Compound  Symmetry  Case  Method  Remark  Result
In2Al4N5As  Cm  -  LDA  -  density of states within about 0.4 eV of the Fermi level 0.046 states/eV per atom
AlCu  Cmmm  -  BEEF-vdW  -  density of states within about 0.4 eV of the Fermi level 0.303 states/eV per atom
Ag5F4Br  I4/m  -  optB86b-vdW  -  density of states within about 0.4 eV of the Fermi level 0.294 states/eV per atom
Pb3Si3Ge2  Pmm2  -  HSE06  -  density of states within about 0.4 eV of the Fermi level 0.172 states/eV per atom; energy of mixing from Pb3Ge5 and Pb3Si5 in the Pmm2 structure 17.69 meV/atom
L10 IrMn  -  +2.25% uniaxial strain along [001]  LDA  -  density of states within about 0.4 eV of the Fermi level 1.116 states/eV per atom; largest spin moment on one atom 2.213 μB
In3Al3As2N3Sb  Cm  -  r2SCAN-L  -  density of states within about 0.4 eV of the Fermi level 0.101 states/eV per atom
Mg3Y6Cu2Ni  Cmmm  -  vdW-DF3-opt2  -  density of states within about 0.4 eV of the Fermi level 0.862 states/eV per atom
NiRhPt4Al6  I4/mmm  -  BEEF-vdW  -  density of states within about 0.4 eV of the Fermi level 0.404 states/eV per atom
GaP2  Pa-3  on the lattice of SiP2  r2SCAN+D3(BJ)-ATM+SOC  doubtful  density of states within about 0.4 eV of the Fermi level 0.387 states/eV per atom
Sc3Os2Au  P4/mmm  -  SCAN+rVV10  -  density of states within about 0.4 eV of the Fermi level 0.423 states/eV per atom
Y3Ga5O4  C2  -  r²SCAN  -  density of states within about 0.4 eV of the Fermi level 0.273 states/eV per atom
B2 InPd  -  -  r²SCAN  doubtful  density of states within about 0.4 eV of the Fermi level 0.346 states/eV per atom
In4PN2Sb  Pm  -  HSE06  -  density of states within about 0.4 eV of the Fermi level 0.107 states/eV per atom; highest zone-centre vibration of the computed cell 508.4 cm⁻¹; energy of mixing from In4N3Sb and In4P3Sb in the Pmm2 structure 32.50 meV/atom
Ti3Pt  Pm-3n  -  SCAN  -  density of states within about 0.4 eV of the Fermi level 1.166 states/eV per atom
VPt  P4/nmm  -  PBEsol  -  density of states within about 0.4 eV of the Fermi level 0.911 states/eV per atom; highest zone-centre vibration of the computed cell 276.8 cm⁻¹
CoCN2 (cobalt cyanamide)  P6_3/mmc  -  BLYP  -  density of states within about 0.4 eV of the Fermi level 0.446 states/eV per atom
Pd3Cu2AuIn6  R-3  -  PBEsol  -  density of states within about 0.4 eV of the Fermi level 0.413 states/eV per atom; highest zone-centre vibration of the computed cell 219.2 cm⁻¹; energy of mixing from PdAuIn2 and PdCuIn2 in the P-3m1 structure 8.292 meV/atom
SnPb5SiC  I-4  -  r2SCAN+SOC  -  density of states within about 0.4 eV of the Fermi level 0.199 states/eV per atom
Lu4Si3GeS4  I-42m  -  PBEsol  -  density of states within about 0.4 eV of the Fermi level 0.293 states/eV per atom; shear modulus (Hill average) 63.33 GPa; Young's modulus (Hill average) 156.2 GPa; highest zone-centre vibration of the computed cell 327.4 cm⁻¹; energy of mixing from LuGeS and LuSiS in the P4/nmm structure 2.466 meV/atom; Poisson's ratio (Hill average) 0.233
SrCuH4  I4/mcm  -  SCAN  -  density of states within about 0.4 eV of the Fermi level 0.320 states/eV per atom
Rh3Pt3Au2Zn4  I4/mmm  -2.4% uniaxial strain along [001], other dimensions held  r2SCAN-L  -  density of states within about 0.4 eV of the Fermi level 0.657 states/eV per atom
Nb6C2ON3  Cm  -1.2% biaxial strain in the (001) plane  r²SCAN  -  density of states within about 0.4 eV of the Fermi level 0.146 states/eV per atom; energy relative to the unstrained cell 5.933 meV/atom; mean in-plane stress, positive in tension -6.921 GPa
Y3BiO  Pm-3m  -  AM05  -  density of states within about 0.4 eV of the Fermi level 0.965 states/eV per atom
RuIr3  Fmmm  -  AM05  -  density of states within about 0.4 eV of the Fermi level 0.929 states/eV per atom